CaMn2As2 (space group P-3m1) (at 600 K) was studied in r²SCAN, where its lattice contribution to the thermal conductivity along a within one grain of size 100 nm equals 2.8 W m⁻¹ K⁻¹, its lattice thermal conductivity along the b axis within a single 100 nm grain equals 2.8 W m⁻¹ K⁻¹ and its lattice contribution to the thermal conductivity along c within one grain of size 100 nm equals 1.9 W m⁻¹ K⁻¹.